Relaxed structures from a DFT study of the etch step (*Ge)2GeF2 + Br(g) → (*Ge)GeBrF2 + *Ge• (Br• breaking the Ge-Ge back bond; once the site has reacted with 1 F2) on Ge(111), with one F on each top Ge atom

They can include metastable forms and reference structures, such as a clean host or a free molecule. Learned potentials proposed many of the starting structures, and made any amorphous part.

A slab (BrF11Ge54H9), relaxed in r2SCAN+rVV10 with the first 27 atoms held:
75
Lattice="11.9997 0 0 -5.9999 10.3921 0 0 0 27.5" pbc="T T F"
H 0 0 6
H 4 0 6
H 8 0 6
H -2 3.464 6
H 2 3.464 6
H 6 3.464 6
H -4 6.928 6
H 0 6.928 6
H 4 6.928 6
Ge 0 0 7.541
Ge 4 0 7.541
Ge 8 0 7.541
Ge -2 3.464 7.541
Ge 2 3.464 7.541
Ge 6 3.464 7.541
Ge -4 6.928 7.541
Ge 0 6.928 7.541
Ge 4 6.928 7.541
Ge 0 2.309 8.358
Ge 4 2.309 8.358
Ge 8 2.309 8.358
Ge -2 5.773 8.358
Ge 2 5.773 8.358
Ge 6 5.773 8.358
Ge -4 9.237 8.358
Ge 0 9.237 8.358
Ge 4 9.237 8.358
Ge -0.007 2.32 10.787
Ge 3.989 2.252 10.758
Ge 7.995 2.317 10.79
Ge -2.008 5.779 10.795
Ge 2.013 5.77 10.815
Ge 5.985 5.771 10.794
Ge -4 9.229 10.777
Ge 0.058 9.197 10.837
Ge 4.016 9.233 10.808
Ge 3.999 4.541 11.548
Ge 1.981 1.139 11.588
Ge 5.999 1.14 11.584
Ge 9.998 1.163 11.599
Ge -0.002 4.628 11.611
Ge 7.987 4.625 11.615
Ge -1.998 8.093 11.603
Ge 6.012 8.08 11.626
Ge 2.081 8.051 11.77
Ge 1.953 1.229 14.021
Ge 5.913 1.234 14.016
Ge 9.964 1.234 14.037
Ge 3.97 4.517 13.974
Ge -2.124 8.143 14.04
Ge -0.052 4.709 14.056
Ge 7.969 4.682 14.067
F 4.184 6.336 14.071
Ge 5.881 8.143 14.065
Ge 1.936 8.201 14.319
Ge 3.932 0.058 14.786
Ge 11.946 0.063 14.803
Ge 7.923 0.18 14.806
Ge -2.031 3.532 14.811
Ge 1.918 3.532 14.832
Ge 5.989 3.514 14.825
Ge -0.132 7.012 14.821
Ge 7.872 6.989 14.817
F 3.025 5.663 16.404
Ge 3.124 7.403 16.366
F 4.858 7.617 16.421
F 3.982 0.038 16.521
F -0.034 0.129 16.535
F 7.957 0.382 16.535
F 1.866 3.272 16.541
F -2.011 3.5 16.544
F -4.018 6.967 16.547
F 5.975 3.471 16.558
F -0.172 6.879 16.559
Br 2.38 8.124 18.364

A slab (BrF11Ge54H9, net moment 1 μB), relaxed in r2SCAN+rVV10 with the first 27 atoms held:
75
Lattice="11.9997 0 0 -5.9999 10.3921 0 0 0 27.5" pbc="T T F"
H 0 0 6
H 4 0 6
H 8 0 6
H -2 3.464 6
H 2 3.464 6
H 6 3.464 6
H -4 6.928 6
H 0 6.928 6
H 4 6.928 6
Ge 0 0 7.541
Ge 4 0 7.541
Ge 8 0 7.541
Ge -2 3.464 7.541
Ge 2 3.464 7.541
Ge 6 3.464 7.541
Ge -4 6.928 7.541
Ge 0 6.928 7.541
Ge 4 6.928 7.541
Ge 0 2.309 8.358
Ge 4 2.309 8.358
Ge 8 2.309 8.358
Ge -2 5.773 8.358
Ge 2 5.773 8.358
Ge 6 5.773 8.358
Ge -4 9.237 8.358
Ge 0 9.237 8.358
Ge 4 9.237 8.358
Ge 3.982 2.237 10.753
Ge -0.008 2.32 10.788
Ge 7.994 2.323 10.79
Ge -2.004 5.779 10.797
Ge 2.014 5.773 10.819
Ge 5.983 5.768 10.793
Ge -4.003 9.218 10.776
Ge 0.06 9.201 10.835
Ge 4.013 9.237 10.807
Ge 3.998 4.523 11.529
Ge 1.971 1.126 11.591
Ge 5.999 1.145 11.582
Ge 9.993 1.166 11.599
Ge 0.002 4.628 11.622
Ge 7.988 4.631 11.618
Ge -1.994 8.094 11.601
Ge 6.004 8.078 11.623
Ge 2.08 8.058 11.774
Ge 1.922 1.187 14.026
Ge 9.961 1.24 14.037
Ge 5.896 1.274 14.011
Ge 3.938 4.463 13.952
F 3.885 6.264 14.021
Ge -2.095 8.145 14.037
Ge -0.029 4.713 14.072
Ge 7.987 4.704 14.07
Ge 5.886 8.122 14.054
Ge 1.939 8.241 14.318
Ge 11.921 0.03 14.796
Ge 3.933 0.063 14.778
Ge 7.903 0.22 14.809
Ge -2.019 3.541 14.81
Ge 1.905 3.472 14.84
Ge 5.995 3.56 14.829
Ge -0.107 7.022 14.83
Ge 7.895 7.015 14.813
Ge 3.115 7.381 16.339
F 2.777 5.67 16.375
F 4.858 7.354 16.394
F 3.99 0.044 16.513
F 11.923 0.055 16.531
F 7.924 0.446 16.534
F 1.884 3.193 16.547
F -2.006 3.499 16.543
F -4.001 6.989 16.543
F 5.967 3.501 16.56
F -0.169 6.923 16.568
Br 2.481 8.21 18.333

A slab (BrF11Ge54H9, net moment 1 μB), relaxed in r2SCAN+rVV10 with the first 27 atoms held:
75
Lattice="11.9997 0 0 -5.9999 10.3921 0 0 0 27.5" pbc="T T F"
H 0 0 6
H 4 0 6
H 8 0 6
H -2 3.464 6
H 2 3.464 6
H 6 3.464 6
H -4 6.928 6
H 0 6.928 6
H 4 6.928 6
Ge 0 0 7.541
Ge 4 0 7.541
Ge 8 0 7.541
Ge -2 3.464 7.541
Ge 2 3.464 7.541
Ge 6 3.464 7.541
Ge -4 6.928 7.541
Ge 0 6.928 7.541
Ge 4 6.928 7.541
Ge 0 2.309 8.358
Ge 4 2.309 8.358
Ge 8 2.309 8.358
Ge -2 5.773 8.358
Ge 2 5.773 8.358
Ge 6 5.773 8.358
Ge -4 9.237 8.358
Ge 0 9.237 8.358
Ge 4 9.237 8.358
Ge 3.992 2.244 10.757
Ge -0.009 2.319 10.786
Ge 7.995 2.322 10.79
Ge -2 5.777 10.794
Ge 2.01 5.766 10.817
Ge 5.986 5.777 10.797
Ge -4.014 9.22 10.775
Ge 0.062 9.208 10.83
Ge 4.015 9.235 10.809
Ge 4.001 4.533 11.537
Ge 1.976 1.131 11.577
Ge 6.006 1.146 11.6
Ge 9.994 1.165 11.599
Ge 0.001 4.623 11.628
Ge 7.99 4.631 11.612
Ge -1.995 8.1 11.569
Ge 5.999 8.08 11.655
Ge 2.075 8.052 11.759
Ge 1.935 1.193 14.005
Ge 9.97 1.237 14.036
Ge 5.915 1.273 14.039
Ge 3.947 4.449 13.963
Ge -2.081 8.166 13.99
Ge -0.025 4.708 14.08
Ge 7.999 4.708 14.061
F 3.898 6.24 14.13
Ge 5.888 8.115 14.105
Ge 1.916 8.243 14.286
Ge 11.941 0.044 14.796
Ge 3.937 0.069 14.775
Ge 7.923 0.205 14.82
Ge -2.016 3.536 14.811
Ge 1.91 3.466 14.85
Ge 6.013 3.564 14.834
Ge -0.132 7.022 14.816
Ge 7.937 7.024 14.787
F 2.393 5.701 16.365
Ge 2.954 7.358 16.351
F 3.955 0.022 16.508
F -0.023 0.126 16.529
F 7.999 0.342 16.549
F 1.922 3.134 16.546
F 9.976 3.489 16.543
F -0.314 6.942 16.539
F -3.888 6.994 16.518
F 5.996 3.524 16.567
Br 5.101 7.219 17.129
F 2.072 8.062 17.638

A slab (BrF11Ge54H9, net moment 1 μB), relaxed in r2SCAN+rVV10 with the first 27 atoms held:
75
Lattice="11.9997 0 0 -5.9999 10.3921 0 0 0 27.5" pbc="T T F"
H 0 0 6
H 4 0 6
H 8 0 6
H -2 3.464 6
H 2 3.464 6
H 6 3.464 6
H -4 6.928 6
H 0 6.928 6
H 4 6.928 6
Ge 0 0 7.541
Ge 4 0 7.541
Ge 8 0 7.541
Ge -2 3.464 7.541
Ge 2 3.464 7.541
Ge 6 3.464 7.541
Ge -4 6.928 7.541
Ge 0 6.928 7.541
Ge 4 6.928 7.541
Ge 0 2.309 8.358
Ge 4 2.309 8.358
Ge 8 2.309 8.358
Ge -2 5.773 8.358
Ge 2 5.773 8.358
Ge 6 5.773 8.358
Ge -4 9.237 8.358
Ge 0 9.237 8.358
Ge 4 9.237 8.358
Ge 4.02 2.235 10.752
Ge 0.01 2.323 10.789
Ge 8.011 2.321 10.79
Ge -1.996 5.778 10.797
Ge 2.019 5.77 10.794
Ge 5.987 5.771 10.819
Ge -4.057 9.201 10.835
Ge 0.003 9.219 10.776
Ge 3.988 9.239 10.806
Ge 4.006 4.521 11.526
Ge 2.006 1.143 11.583
Ge 6.034 1.128 11.591
Ge 10.013 1.168 11.601
Ge 0.016 4.631 11.615
Ge 8.002 4.629 11.627
Ge -2.003 8.094 11.603
Ge 1.999 8.08 11.62
Ge 5.924 8.06 11.77
Ge 4.073 4.463 13.948
Ge 6.085 1.188 14.026
Ge 10.047 1.246 14.04
Ge 2.113 1.281 14.011
F 4.134 6.265 14.008
Ge -1.903 8.147 14.039
Ge 0.021 4.712 14.066
Ge 8.036 4.715 14.078
Ge 2.119 8.125 14.051
Ge 6.066 8.25 14.308
Ge 8.088 0.031 14.792
Ge 4.075 0.066 14.78
Ge 0.108 0.227 14.812
Ge -1.968 3.547 14.811
Ge 6.103 3.472 14.839
Ge 2.014 3.57 14.831
Ge -3.893 7.027 14.832
Ge 0.111 7.02 14.81
Ge 4.878 7.374 16.317
F 5.276 5.676 16.36
F 3.135 7.277 16.359
F 4.025 0.046 16.514
F 8.094 0.041 16.528
F 0.101 0.45 16.537
F 6.12 3.187 16.546
F -1.971 3.503 16.545
F 0.013 6.987 16.541
F 2.043 3.511 16.562
F -3.836 6.947 16.571
Br 5.454 8.228 18.318

A slab (BrF11Ge54H9, net moment 1 μB), relaxed in r2SCAN+rVV10 with the first 27 atoms held:
75
Lattice="11.9997 0 0 -5.9999 10.3921 0 0 0 27.5" pbc="T T F"
H 0 0 6
H 4 0 6
H 8 0 6
H -2 3.464 6
H 2 3.464 6
H 6 3.464 6
H -4 6.928 6
H 0 6.928 6
H 4 6.928 6
Ge 0 0 7.541
Ge 4 0 7.541
Ge 8 0 7.541
Ge -2 3.464 7.541
Ge 2 3.464 7.541
Ge 6 3.464 7.541
Ge -4 6.928 7.541
Ge 0 6.928 7.541
Ge 4 6.928 7.541
Ge 0 2.309 8.358
Ge 4 2.309 8.358
Ge 8 2.309 8.358
Ge -2 5.773 8.358
Ge 2 5.773 8.358
Ge 6 5.773 8.358
Ge -4 9.237 8.358
Ge 0 9.237 8.358
Ge 4 9.237 8.358
Ge 3.983 2.234 10.751
Ge -0.006 2.326 10.79
Ge 7.995 2.326 10.79
Ge -1.999 5.781 10.798
Ge 2.017 5.777 10.819
Ge 5.986 5.768 10.793
Ge -4 9.219 10.777
Ge 0.062 9.206 10.835
Ge 4.015 9.242 10.806
Ge 4.001 4.52 11.521
Ge 1.97 1.127 11.592
Ge 6.001 1.149 11.584
Ge 9.995 1.172 11.6
Ge 0.007 4.634 11.63
Ge 7.993 4.634 11.619
Ge -1.989 8.097 11.602
Ge 6.004 8.079 11.62
Ge 2.082 8.065 11.771
Ge 3.938 4.456 13.942
Ge 1.921 1.177 14.027
Ge 5.896 1.291 14.013
Ge 9.963 1.251 14.039
F 3.83 6.255 13.994
Ge -2.074 8.151 14.038
Ge -0.016 4.72 14.084
Ge 7.997 4.714 14.072
Ge 5.893 8.117 14.051
Ge 1.954 8.261 14.311
Ge 11.915 0.025 14.795
Ge 3.94 0.069 14.782
Ge 7.902 0.237 14.814
Ge 1.911 3.461 14.842
Ge -2.01 3.55 14.815
Ge 6 3.579 14.835
Ge -0.084 7.033 14.84
Ge 7.911 7.025 14.811
F 4.879 7.141 16.335
Ge 3.148 7.36 16.305
F 2.643 5.69 16.356
F 11.909 0.028 16.531
F 3.991 0.05 16.517
F 7.909 0.471 16.538
F 1.908 3.171 16.548
F -2.002 3.504 16.549
F -3.989 7.003 16.542
F 5.969 3.516 16.565
F -0.15 6.969 16.579
Br 2.658 8.27 18.305

A slab (BrF11Ge54H9, net moment 1 μB), relaxed in r2SCAN+rVV10 with the first 27 atoms held:
75
Lattice="11.9997 0 0 -5.9999 10.3921 0 0 0 27.5" pbc="T T F"
H 0 0 6
H 4 0 6
H 8 0 6
H -2 3.464 6
H 2 3.464 6
H 6 3.464 6
H -4 6.928 6
H 0 6.928 6
H 4 6.928 6
Ge 0 0 7.541
Ge 4 0 7.541
Ge 8 0 7.541
Ge -2 3.464 7.541
Ge 2 3.464 7.541
Ge 6 3.464 7.541
Ge -4 6.928 7.541
Ge 0 6.928 7.541
Ge 4 6.928 7.541
Ge 0 2.309 8.358
Ge 4 2.309 8.358
Ge 8 2.309 8.358
Ge -2 5.773 8.358
Ge 2 5.773 8.358
Ge 6 5.773 8.358
Ge -4 9.237 8.358
Ge 0 9.237 8.358
Ge 4 9.237 8.358
Ge 3.985 2.238 10.753
Ge -0.006 2.323 10.789
Ge 7.995 2.325 10.789
Ge -2.001 5.78 10.797
Ge 2.016 5.774 10.819
Ge 5.986 5.769 10.793
Ge -4 9.22 10.777
Ge 0.062 9.204 10.835
Ge 4.014 9.24 10.806
Ge 4.001 4.524 11.527
Ge 1.973 1.128 11.59
Ge 6.001 1.147 11.584
Ge 9.995 1.17 11.599
Ge 0.005 4.631 11.624
Ge 7.992 4.633 11.618
Ge -1.99 8.096 11.601
Ge 6.006 8.079 11.621
Ge 2.082 8.062 11.772
Ge 3.94 4.463 13.949
Ge 1.926 1.184 14.025
Ge 9.963 1.246 14.037
Ge 5.9 1.283 14.013
F 3.872 6.264 14.014
Ge -2.082 8.151 14.038
Ge -0.021 4.716 14.075
Ge 7.994 4.709 14.07
Ge 5.897 8.122 14.052
Ge 1.945 8.25 14.314
Ge 11.921 0.03 14.794
Ge 3.94 0.068 14.782
Ge 7.905 0.227 14.813
Ge -2.012 3.546 14.813
Ge 1.91 3.468 14.84
Ge 6 3.57 14.832
Ge -0.096 7.026 14.832
Ge 7.907 7.02 14.812
Ge 3.128 7.372 16.324
F 2.738 5.672 16.366
F 4.87 7.281 16.367
F 3.992 0.049 16.517
F 11.922 0.045 16.529
F 7.924 0.454 16.538
F 1.894 3.185 16.547
F -2.003 3.502 16.547
F -3.991 6.995 16.543
F 5.973 3.509 16.563
F -0.156 6.937 16.571
Br 2.545 8.225 18.324
